SCAN predicts that TaPd (P4/nmm) (+1.6% axial strain in the [100] direction) has a density of states within about 0.2 eV of the Fermi energy of 0.506 states/eV per atom, an average band velocity magnitude at E_F of 4.887 10⁵ m/s, a total energy per atom referenced to zero strain of 1.165 meV/atom and an axial stress under uniaxial loading (tensile positive) of 1.509 GPa.
rev-vdW-DF2 gives SrSnF6 (P312) a formation energy of -3.01 eV atom⁻¹.
DFT-PBEsol gives NbCuNi6 (Cmmm) (-2% equibiaxial strain in (001)) (remark: without LO-TO splitting) a highest optical phonon frequency at Γ of 301 cm^-1.
TPSSh predicts that GaAlB2P4 (Cm) has a theoretical lowest direct bandgap of 1.624 eV.
r²SCAN+rVV10 gives ScIn2AlN4 (Amm2) (15 GPa) a theoretical band gap E_g of 1.93 eV.
BEEF-vdW predicts that Ta5TiCN5 (P3m1) has a density of states within about 0.4 eV of the Fermi energy of 0.442 states/eV per atom.
DFT-PBEsol predicts that MgIn2SnO6 (R3) (-0.5% axial strain in the [1-100] direction) (remark: without LO-TO splitting) has a highest optical phonon frequency at Γ of 613 cm^-1.
DFT-r2SCAN predicts that Sr4MgSe5 (R-3m) (remark: without LO-TO splitting) has a highest optical phonon frequency at Γ of 259 cm^-1.
HISS predicts that CdHg5Se2Te4 (Cm) (2 GPa) has a theoretical lowest direct bandgap of 0.396 eV.
SevenNet-l3i5 (machine-learned potential) predicts that BeZn3Se2Te2 (Pmm2) (remark: without LO-TO splitting) has a highest optical phonon frequency at Γ of 443 cm^-1.
PET-OMat-S (machine-learned potential) predicts that AgCNS (Pnnm) has a formation energy of 0.16 eV atom⁻¹. In the lab, AgCNS (C2/c) shows a formation enthalpy of 21 kcal/mol.
DFT-r2SCAN predicts that InAlO3 (R3m) (+1% uniaxial strain along [11-20]) (remark: without LO-TO splitting) has a highest optical phonon frequency at Γ of 671 cm^-1.
DFT-r2SCAN gives In2GaP3 (R3) a lattice constant a of 7.027 Å, a cell length c of 20.06 Å, a theoretical density of 4.556 g/cc and a mean nearest-neighbour distance of 2.442 Å.
DFT-PBEsol predicts that CsRb2BiF6 (R3) (+0.5% equibiaxial strain in (0001)) has a static relative permittivity of 6.9.
DFT (LDA) predicts that Bi4Se2S (R-3m) has an elastic stiffness constant C33 of 54.71 GPa, an elastic stiffness constant C44 of 33.19 GPa and a ν (Hill average) of 0.281.
r²SCAN+rVV10 gives VInSbF6 (P3) a formation energy of -2.46 eV atom⁻¹.
evGW0@r²SCAN predicts that Hg2Mg2S3Se (Pmm2) (fixed Cd2Mg2S3Se cell) has a theoretical band gap E_g of 2.06 eV.
DFT-HSE06 gives SrSnSSe (Pmm2) a theoretical band gap E_g of 0.63 eV.
DFT-PBEsol predicts that MnBeGeSiAs4 (I-4) has a formation energy of -0.01 eV atom⁻¹.
DFT-r2SCAN predicts that InAl3P3As (Pmm2) has a volume per atom of 22.3 A^3/atom.
DFT-PBEsol gives Hf3Sn (Pm-3n) a ν (Hill average) of 0.341, a v_L (polycrystal) of 3.675 km s⁻¹, a transverse wave speed c_T in a polycrystalline solid of 1.806 km s⁻¹ and a Debye temperature from elastic constants of 218.8 K.
DFT-HSE06 gives LuMoN3 (Cmcm) a theoretical lowest direct bandgap of 1.750 eV.
DFT-PBEsol gives Rb2AsF5 (I4mm) a formation energy of -2.49 eV atom⁻¹.
DFT-HSE06 predicts that KCoTe2 (R3m) has a theoretical band gap E_g of 0.73 eV.